When a Ga atom (neighbours O at 1.88, 1.95, 1.97 and 2.05 Å; nearest metal Zn at 2.76 Å; 2.64 Å from the defect) with the most spin in its sphere at an O vacancy holding one H (charge 0; as H on metal; the missing O was bonded to 2 Ga and 1 Zn; nearest metals Zn at 1.6 Å, Ga at 2.0 Å, Ga at 2.6 Å, Ga at 3.2 Å and Zn at 3.2 Å) in gallium zinc oxide (amorphous, 1 Ga per 2 Zn) is calculated with LAK on r2SCAN geometries (remark: a learned potential made the glass; it may ionize in a larger cell; this form is never the stable one in HSE06), the net s spin on the atom (in its PAW sphere) is 0.092 electrons, the net p spin on the atom (in its PAW sphere) is 0.083 electrons and the net d spin on the atom (in its PAW sphere) is 0.016 electrons. We ran r²SCAN on an In atom (neighbours O at 2.10, 2.19, 2.20 and 2.51 Å; nearest metal Zn at 2.97 Å; 2.39 Å from the defect) with the most spin in its sphere at an O vacancy holding one H (charge 0; as H on metal; the missing O was bonded to 1 In and 2 Ga; nearest metals Ga at 1.8 Å, Ga at 2.0 Å, In at 2.4 Å, Zn at 3.3 Å and In at 3.6 Å) in amorphous phase of In-Ga-Zn-O with 1:3:2 cation stoichiometry (remark: a learned potential made the glass; this form is never the stable one in HSE06) and found that its net s spin on the atom (in its PAW sphere) is 0.198 electrons, its net p spin on the atom (in its PAW sphere) is 0.076 electrons and its net d spin on the atom (in its PAW sphere) is 0.005 electrons. We ran r²SCAN on an In atom (neighbours O at 2.08, 2.16, 2.20 and 2.44 Å; nearest metal Ga at 3.06 Å; 2.11 Å from the defect) with the most spin in its sphere at an O vacancy holding one H (charge 0; as H on metal; the missing O was bonded to 1 In and 2 Ga; nearest metals Ga at 1.7 Å, In at 2.1 Å, Ga at 2.4 Å, In at 3.0 Å and Ga at 3.6 Å) in amorphous In-Ga oxide (In:Ga = 1:2) (remark: a learned potential made the glass; it may ionize in a larger cell; this form is never the stable one in HSE06) and found that its net s spin on the atom (in its PAW sphere) is 0.183 electrons, its net p spin on the atom (in its PAW sphere) is 0.074 electrons and its net d spin on the atom (in its PAW sphere) is -0.002 electrons. We ran HSE06 on r2SCAN geometries on an O atom (neighbours Ga at 1.82 Å (which has 3 O), Zn at 1.87 Å (4 O), Zn at 1.95 Å (4 O); 3.23 Å from the defect) at an O vacancy with one H 3.4 Å away (charge 0; as H on metal; the missing O was bonded to 1 Ga and 3 Zn; the metals nearest to the vacant site are Zn at 1.8 Å, Ga at 1.8 Å, Zn at 2.9 Å, Zn at 3.4 Å and Zn at 3.4 Å) in amorphous phase of In-Ga-Zn-O with 1:1:2 cation stoichiometry (remark: a learned potential made the glass; this form is never the stable one in HSE06) and found that its net s spin on the atom (in its PAW sphere) is 0.006 electrons and its net p spin on the atom (in its PAW sphere) is 0.085 electrons. When an H atom (neighbours In at 1.97 Å (which has 3 O), In at 2.07 Å (5 O); nearest O at 2.40 and 2.69 Å) at an O vacancy with one H 2.3 Å away (charge 0; as H on metal; the missing O was bonded to 2 In and 1 Ga; the metals nearest to the vacant site are Ga at 1.7 Å, In at 1.8 Å, In at 2.5 Å, Ga at 2.9 Å and Zn at 3.1 Å) in amorphous In-Ga-Zn oxide (In:Ga:Zn = 2:3:1) is calculated with LAK on r2SCAN geometries (remark: a learned potential made the glass; this form is never the stable one in HSE06), the net s spin on the atom (in its PAW sphere) is 0.087 electrons. When a Ga atom (neighbours O at 1.94, 1.94, 2.00 and 2.09 Å; nearest metal Zn at 2.90 Å; 1.97 Å from the defect) with the most spin in its sphere at an O vacancy with two H 2.4 and 2.7 Å away (charge +1; as H2; the missing O was bonded to 1 In, 1 Ga and 1 Zn; the metals nearest to the vacant site are Ga at 2.0 Å, Zn at 2.0 Å, In at 2.9 Å, Ga at 3.1 Å and Ga at 3.2 Å) in amorphous phase of In-Ga-Zn-O with 1:2:1 cation stoichiometry is calculated with HSE06 on r2SCAN geometries (remark: a learned potential made the glass; this form is never the stable one in HSE06), the net s spin on the atom (in its PAW sphere) is 0.111 electrons, the net p spin on the atom (in its PAW sphere) is 0.110 electrons and the net d spin on the atom (in its PAW sphere) is 0.009 electrons. We ran LAK on r2SCAN geometries on an In atom (neighbours O at 2.13, 2.14, 2.15 and 2.20 Å; nearest metal Zn at 2.98 Å; 2.73 Å from the defect) with the most spin in its sphere at an O vacancy holding one H (charge 0; as H on metal; the missing O was bonded to 1 In and 3 Zn; nearest metals Zn at 1.9 Å, Zn at 2.2 Å, Zn at 2.2 Å, In at 2.7 Å and Zn at 3.1 Å) in indium zinc oxide (amorphous, 1 In per 5 Zn) (remark: a learned potential made the glass; it may ionize in a larger cell; this form is never the stable one in HSE06) and found that its net s spin on the atom (in its PAW sphere) is 0.082 electrons, its net p spin on the atom (in its PAW sphere) is 0.067 electrons and its net d spin on the atom (in its PAW sphere) is 0.007 electrons. When a Ga atom (neighbours O at 1.81, 1.84, 1.90 and 1.91 Å; nearest metal Ga at 2.80 Å; 4.74 Å from the defect) at an O vacancy with one H 4.1 Å away (charge 0; as H on metal; the missing O was bonded to 1 In and 2 Ga; the metals nearest to the vacant site are In at 1.7 Å, Ga at 2.3 Å, Zn at 2.3 Å, Zn at 3.8 Å and Ga at 3.8 Å) in amorphous InGaZnO4 of low density (4.75 g/cm³) is calculated with r²SCAN (remark: a learned potential made the glass; this form is never the stable one in HSE06), the net s spin on the atom (in its PAW sphere) is 0.005 electrons, the net p spin on the atom (in its PAW sphere) is 0.005 electrons and the net d spin on the atom (in its PAW sphere) is 0.001 electrons. When an In atom (neighbours O at 2.08, 2.10, 2.12 and 2.38 Å; nearest metal Ga at 3.13 Å; 1.92 Å from the defect) with the most spin in its sphere at an O vacancy with one H 2.3 Å away (charge 0; as H on metal; the missing O was bonded to 4 In; the metals nearest to the vacant site are In at 1.9 Å, In at 2.3 Å, In at 2.6 Å, In at 2.8 Å and In at 3.5 Å) in amorphous phase of In-Ga-Zn-O with 2:1:1 cation stoichiometry is calculated with LAK on r2SCAN geometries (remark: a learned potential made the glass; this form is never the stable one in HSE06), the net s spin on the atom (in its PAW sphere) is 0.113 electrons, the net p spin on the atom (in its PAW sphere) is 0.093 electrons and the net d spin on the atom (in its PAW sphere) is 0.001 electrons. When an H atom (neighbours Zn at 1.60 Å (which has 3 O), Zn at 1.69 Å (4 O); nearest O at 2.27 and 2.57 Å) at an O vacancy with one H 2.4 Å away (charge 0; as H on metal; the missing O was bonded to 2 In and 2 Zn; the metals nearest to the vacant site are In at 1.8 Å, In at 2.0 Å, In at 2.5 Å, Zn at 2.5 Å and Zn at 2.8 Å) in amorphous In-Ga-Zn oxide (In:Ga:Zn = 5:1:6) is calculated with r²SCAN (remark: a learned potential made the glass; it may ionize in a larger cell; this form is never the stable one in HSE06), the net s spin on the atom (in its PAW sphere) is 0.018 electrons. When an O atom (neighbours Ga at 1.84 Å (which has 4 O), In at 2.05 Å (3 O), In at 2.19 Å (5 O); 1.9 Å from the defect) at an O vacancy with one H 3.4 Å away (charge 0; as H on metal; the missing O was bonded to 3 In and 1 Ga; the metals nearest to the vacant site are In at 1.6 Å, Ga at 2.2 Å, In at 2.3 Å, In at 3.3 Å and Ga at 3.6 Å) in indium gallium oxide (amorphous, 1 In per 1 Ga) is calculated with LAK on r2SCAN geometries (remark: a learned potential made the glass; this form is never the stable one in HSE06), the net s spin on the atom (in its PAW sphere) is 0.004 electrons and the net p spin on the atom (in its PAW sphere) is 0.075 electrons. When an O atom (neighbours Ga at 1.89 Å (which has 3 O), Zn at 1.92 Å (4 O), Zn at 2.05 Å (4 O), Ga at 2.29 Å (5 O); 2.84 Å from the defect) at an O vacancy holding one H (charge 0; as H on metal; the missing O was bonded to 3 Ga; nearest metals Ga at 1.9 Å, Ga at 2.0 Å, Ga at 2.4 Å, Zn at 2.9 Å and Zn at 3.4 Å) in amorphous Ga-Zn oxide (Ga:Zn = 1:1) is calculated with HSE06 on r2SCAN geometries (remark: a learned potential made the glass; it may ionize in a larger cell; this form is never the stable one in HSE06), the net s spin on the atom (in its PAW sphere) is 0.006 electrons and the net p spin on the atom (in its PAW sphere) is 0.035 electrons. When a Ga atom (neighbours O at 1.82, 1.84, 1.85 and 1.88 Å; nearest metal Zn at 2.98 Å; 4.24 Å from the defect) at an O vacancy with one H 2.7 Å away (charge 0; as H on metal; the missing O was bonded to 1 In, 1 Ga and 2 Zn; the metals nearest to the vacant site are Ga at 1.7 Å, In at 2.0 Å, Zn at 2.8 Å, Zn at 3.0 Å and Zn at 3.0 Å) in amorphous In-Ga-Zn oxide (In:Ga:Zn = 3:1:2) is calculated with LAK on r2SCAN geometries (remark: a learned potential made the glass; it may ionize in a larger cell; this form is never the stable one in HSE06), the net s spin on the atom (in its PAW sphere) is 0.002 electrons, the net p spin on the atom (in its PAW sphere) is 0.001 electrons and the net d spin on the atom (in its PAW sphere) is 0.001 electrons. When an H atom (neighbours Zn at 1.64 Å (which has 3 O), In at 2.13 Å (6 O); nearest O at 2.60 and 2.65 Å) at an O vacancy with one H 2.3 Å away (charge 0; as H on metal; the missing O was bonded to 1 In and 3 Zn; the metals nearest to the vacant site are Zn at 1.7 Å, Zn at 1.8 Å, Zn at 1.8 Å, In at 2.3 Å and Ga at 3.6 Å) in amorphous phase of In-Ga-Zn-O with 1:1:4 cation stoichiometry is calculated with HSE06 on r2SCAN geometries (remark: a learned potential made the glass; it may ionize in a larger cell; this form is never the stable one in HSE06), the net s spin on the atom (in its PAW sphere) is 0.035 electrons. When an O atom (neighbours Ga at 1.84 Å (which has 3 O), Ga at 1.87 Å (4 O), Ga at 1.94 Å (5 O); 2.93 Å from the defect) at an O vacancy with one H 2.5 Å away (charge 0; as H on metal; the missing O was bonded to 2 Ga and 1 Zn; the metals nearest to the vacant site are Ga at 1.7 Å, Ga at 1.8 Å, Zn at 2.4 Å, Ga at 2.9 Å and Ga at 3.1 Å) in gallium zinc oxide (amorphous, 5 Ga per 1 Zn) is calculated with LAK on r2SCAN geometries (remark: a learned potential made the glass; this form is never the stable one in HSE06), the net s spin on the atom (in its PAW sphere) is 0.005 electrons and the net p spin on the atom (in its PAW sphere) is 0.058 electrons. We ran LAK on r2SCAN geometries on an O atom (neighbours Ga at 1.89 Å (which has 4 O), Ga at 1.91 Å (3 O), In at 2.38 Å (6 O), In at 2.44 Å (7 O); 3.16 Å from the defect) at an O vacancy with one H 2.6 Å away (charge 0; as H on metal; the missing O was bonded to 2 In and 1 Ga; the metals nearest to the vacant site are Ga at 1.9 Å, In at 2.3 Å, In at 2.3 Å, Ga at 3.0 Å and In at 3.4 Å) in indium gallium oxide (amorphous, 3 In per 1 Ga) (remark: a learned potential made the glass; this form is never the stable one in HSE06) and found that its net s spin on the atom (in its PAW sphere) is 0.005 electrons and its net p spin on the atom (in its PAW sphere) is 0.055 electrons.